Simulation summary

When an O atom (bonded to 2 Si at 1.62 to 1.69 Å with an angle of 140°; 3.4 Å from the defect's centre; 1.0 Å into the amorphous SiO2 from the Si/SiO2 interface at the channel's upper face) at a Si dangling bond (backed by three Si) (charge -1; 0.2 Å into the Si from the Si/SiO2 interface at the channel's upper face) in a stack of ZrO₂ on SiO₂/Si(001) is calculated with HSE06 (remark: one small model of the interface), the IAO-derived net atomic charge q(O) in the ground state is -0.91 e.